First-principles data

We ran r²SCAN on Co$_2$MoGa [Fm-3m] and found that its Fermi-level DOS projected onto Co 3d orbitals (per eV per Co atom) is 0.34, its Fermi-level DOS projected onto Mo 4d orbitals (per eV per Mo atom) is 1.82, its Fermi-level DOS projected onto Ga 4s orbitals (per eV per Ga atom) is 0.025 and its Fermi-level DOS projected onto Ga 4p orbitals (per eV per Ga atom) is 0.090.
When InMoOF$_2$ [P4/mmm] is calculated with HSE06, the largest unsigned sphere-projected magnetic moment among molybdenum sites is 1.59 μB.
When Pd$_6$PtCu$_5$ [Cmmm] is calculated with r²SCAN, the ħω_p is 4.69 eV, the rms band velocity at the Fermi level is 4.01 ×10⁵ m/s, the ρ$_{0λ}$ product is 10.4 ×10⁻¹⁶ Ω m², the minimum plasma energy ħω_p is 4.15 eV, the largest principal plasma frequency is 4.99 eV and the product of bulk resistivity and mean free path (ρ$_{0λ}$) along the optimal axis is 9.14 ×10⁻¹⁶ Ω m².
When Hf$_8$CN$_4$ [R-3m] is calculated with r²SCAN, the shear modulus is 104 GPa, the Young's modulus E is 267 GPa, the ν is 0.28, the D$_{calc}$ is 13.3 g/cm³, the bulk modulus under hydrostatic loading is 205 GPa and the universal anisotropy index A^U is 0.43.